formula & symmetry & case & method & remark & formation energy [eV] \\
\hline
lutetium fluoride & Pm3̄m & neutral F monovacancy (V(F)), in the lutetium-rich limit, using a cell of 32 atoms & N12 & doubtful: it includes the strain energy of another functional's geometry & 1.68 \\
intermetallic VCoPtPd & I4̄m2 & neutral Pt-on-Pd antisite defect (Pt(Pd)), 32-atom host supercell, chemical potentials taken from the elemental phases & GGA-PBEsol & doubtful & -0.40 \\
Y₉Al₃N₂ (yttrium aluminum nitride) & P3̄m1 & neutral Al-on-Y antisite defect (Al(Y)) (13-fold site), 28-atom host supercell, chemical potentials taken from the elemental phases & vdW-DF3-opt1 & doubtful: it includes the strain energy of another functional's geometry & 0.51 \\
Cs₂Cu₃SnF₁₂ (cesium copper tin fluoride) & R3̄m & neutral Cu monovacancy (V(Cu)), 36-atom host supercell, chemical potentials taken from the elemental phases & PET-OMat-S (machine-learned potential) & not the ground state & 3.13 \\
GdTlS₂ (gadolinium thallium sulfide) & R3̄m & neutral Cu in an interstitial position (Cuᵢ), 28-atom host supercell, chemical potentials taken from the elemental phases & MACE-MPA-0 (machine-learned potential) & - & 1.13 \\
Ca₂Rh₃AlSi₄ (calcium rhodium aluminum silicide) & P4̄m2 & neutral Rh-on-Ca antisite defect (Rh(Ca)), 30-atom host supercell, chemical potentials taken from the elemental phases & r²SCAN & - & 1.84 \\
intermetallic PtNi₃Al₄ & I4/mmm & neutral Al monovacancy (V(Al)), 32-atom host supercell, chemical potentials taken from the elemental phases & r²SCAN & - & 2.40 \\
intermetallic Ti₂Rh₉Cu & P4/mmm & neutral Rh monovacancy (V(Rh)) (site 1 of 4), 48-atom host supercell, chemical potentials taken from the elemental phases & PET-MAD-S 1.6 (machine-learned potential) & - & 1.84 \\
InAl₅Sb₆ (indium aluminum antimonide) & Pm & neutral Sb monovacancy (V(Sb)) (site 4 of 6), 24-atom host supercell, chemical potentials taken from the elemental phases & PET-OMat-S (machine-learned potential) & - & 2.80 \\
Ca4PAsBr2 & P2/m & neutral Ca vacancy (next to 1 As, 3 Br and 2 P), 32-atom cell, from the pure elements & r²SCAN & - & 4.81 \\
MoSiC₂ & P1 & neutral Si monovacancy (V(Si)) (site 1 of 3), 24-atom host supercell, chemical potentials taken from the elemental phases & LDA & doubtful: it includes the strain energy of another functional's geometry & 5.34 \\
PtSeTe & P3m1 & neutral Pt interstitial (Ptᵢ), 45-atom host supercell, chemical potentials taken from the elemental phases & optB88-vdW & doubtful: it includes the strain energy of another functional's geometry & 1.73 \\